yttrium orthovanadate (YVO4) [I41/amd, #141] by r2SCAN -> mass per unit volume 4.24 g/cm3, formation energy with respect to competing phases -200 meV per atom, cohesive energy Ec 6.65 eV per atom [lab value: density 4.21 g/cm³ (wakefieldite, synthetic)]
TlSc(AsO4)2 [I-4m2] by r²SCAN+rVV10 -> mass per unit volume 6.00 g/cm3, formation energy with respect to competing phases 29 meV per atom, cohesive energy Ec 4.76 eV per atom
Ti8VB18 [P6/mmm, #191] by PBEsol -> mass per unit volume 4.66 g/cm3, formation energy with respect to competing phases 2 meV per atom, D(EF) 0.19 per eV per atom
orthorhombic dicalcium germanide by r2SCAN -> mass per unit volume 3.04 g/cm3, formation energy with respect to competing phases -74 meV per atom, cohesive energy Ec 3.41 eV per atom
Hg4CdTe5 [Ima2, #46] by r²SCAN+rVV10 -> mass per unit volume 6.58 g/cm3, formation energy with respect to competing phases 68 meV per atom, cohesive energy Ec 1.85 eV per atom
K2TiN2 [Ibam, #72] by r2SCAN -> mass per unit volume 2.78 g/cm3, cohesive energy Ec 4.05 eV per atom
Zr7Ni2As8 [Pm, #6] by r2SCAN -> mass per unit volume 6.63 g/cm3, formation energy with respect to competing phases 67 meV per atom, cohesive energy Ec 5.34 eV per atom, D(EF) 0.42 per eV per atom
Nb31Se4S4 [C2/m, #12] by r2SCAN -> mass per unit volume 7.62 g/cm3, formation energy with respect to competing phases 17 meV per atom, cohesive energy Ec 6.10 eV per atom, D(EF) 0.73 per eV per atom
L10 FeNi [P4/mmm, #123] by r2SCAN -> mass per unit volume 8.52 g/cm3, formation energy with respect to competing phases -8 meV per atom, cohesive energy Ec 4.76 eV per atom, D(EF) 0.61 per eV per atom [lab value: FeNi (tetrataenite, P4/mmm): density 8.28 g/cm³]
Al2(CO3)3 [P63/m, #176] by r²SCAN+rVV10 -> mass per unit volume 2.28 g/cm3, formation energy with respect to competing phases 9 meV per atom, cohesive energy Ec 6.09 eV per atom
Ti2W2AlC3 [P63/mmc, #194] by r2SCAN -> mass per unit volume 9.26 g/cm3, cohesive energy Ec 6.93 eV per atom, D(EF) 0.335 per eV per atom
W4Co15 [P63/m, #176] by r2SCAN -> mass per unit volume 12.37 g/cm3, formation energy with respect to competing phases 116 meV per atom, cohesive energy Ec 5.29 eV per atom, D(EF) 0.78 per eV per atom
theta-alumina by r2SCAN -> mass per unit volume 3.62 g/cm3, formation energy with respect to competing phases 21 meV per atom, cohesive energy Ec 6.43 eV per atom [lab value: density 3.56 g/cm³ (θ, 293 K); Al2O3 (phase not stated): cohesive energy 3081.9 kJ/mol (atomization enthalpy from thermochemical formation enthalpies)]
ditungsten boride (W2B) [Fddd, #70] by r2SCAN -> mass per unit volume 17.08 g/cm3, formation energy with respect to competing phases 11 meV per atom, cohesive energy Ec 7.63 eV per atom, D(EF) 0.48 per eV per atom [lab value: W2B (tetragonal, I4/mcm): density 17.09 g/cm³ (theoretical density)]
Ta3CN2 [P-62m, #189] by r2SCAN -> mass per unit volume 14.71 g/cm3, formation energy with respect to competing phases 130 meV per atom, cohesive energy Ec 7.81 eV per atom, D(EF) 0.48 per eV per atom
La12PdBi6Se5 [C2/m] by r²SCAN+rVV10 -> mass per unit volume 7.37 g/cm3, formation energy with respect to competing phases 43 meV per atom, cohesive energy Ec 5.12 eV per atom, D(EF) 0.53 per eV per atom
Ba2AuO3 [Cmcm] by r²SCAN+rVV10 -> mass per unit volume 7.90 g/cm3, formation energy with respect to competing phases -11 meV per atom, cohesive energy Ec 4.93 eV per atom
GeSi11C12 [P31m, #157] by r²SCAN+rVV10 -> mass per unit volume 3.49 g/cm3, formation energy with respect to competing phases 31 meV per atom, cohesive energy Ec 6.50 eV per atom
MgMn2Rh4Hg2H [I4/mmm, #139] by r2SCAN -> mass per unit volume 10.83 g/cm3, cohesive energy Ec 3.59 eV per atom, D(EF) 0.563 per eV per atom
Mg4VO5 [R-3m] by r2SCAN -> mass per unit volume 4.04 g/cm3, formation energy with respect to competing phases 7 meV per atom, cohesive energy Ec 5.40 eV per atom
Ta2CN [P63/mmc, #194] by r2SCAN -> mass per unit volume 14.75 g/cm3, formation energy with respect to competing phases 68 meV per atom, cohesive energy Ec 8.03 eV per atom, D(EF) 0.39 per eV per atom
MgCrPt2 [P4/mmm, #123] by r2SCAN -> mass per unit volume 12.77 g/cm3, formation energy with respect to competing phases 79 meV per atom, cohesive energy Ec 4.75 eV per atom, D(EF) 0.52 per eV per atom
Ag4MgCd8In3Se15I [Pm, #6] by HSEsol -> mass per unit volume 5.60 g/cm3, formation energy with respect to competing phases 27 meV per atom
Mg18Mo18N35 [P3m1, #156], ISPIN = 1 by r2SCAN -> mass per unit volume 6.36 g/cm3, cohesive energy Ec 5.25 eV per atom, D(EF) 0.183 per eV per atom
Li2YCuI6 [Pmn21, #31] by r²SCAN+rVV10 -> mass per unit volume 4.39 g/cm3, cohesive energy Ec 3.24 eV per atom
Pd3Si [Pnma] by PBEsol -> mass per unit volume 10.16 g/cm3, formation energy with respect to competing phases -40 meV per atom, D(EF) 0.20 per eV per atom [lab value: density 10.12 g/cm³ (cementite (D011), calculated from X-ray cell)]
PdAuSb3 [Pm] by r2SCAN -> mass per unit volume 9.41 g/cm3, formation energy with respect to competing phases 131 meV per atom, cohesive energy Ec 3.13 eV per atom, D(EF) 0.42 per eV per atom
hafnium digermanide (HfGe2) [P4/nmm, #129] by r2SCAN -> mass per unit volume 9.63 g/cm3, formation energy with respect to competing phases 189 meV per atom, cohesive energy Ec 5.00 eV per atom, D(EF) 0.58 per eV per atom
Zn2(NH2)F3 [P21/m, #11] by r2SCAN -> mass per unit volume 3.95 g/cm3, formation energy with respect to competing phases 12 meV per atom, cohesive energy Ec 3.50 eV per atom
Ba4Cu3O7 [I-43m] by r²SCAN+U -> mass per unit volume 6.15 g/cm3, formation energy with respect to competing phases 88 meV per atom
La2GeS [R-3m, #166] by r2SCAN -> mass per unit volume 5.55 g/cm3, formation energy with respect to competing phases 35 meV per atom, cohesive energy Ec 5.39 eV per atom, D(EF) 0.21 per eV per atom
TaW3B4 [Pm, #6] by PBEsol -> mass per unit volume 15.37 g/cm3, formation energy with respect to competing phases 21 meV per atom, D(EF) 0.38 per eV per atom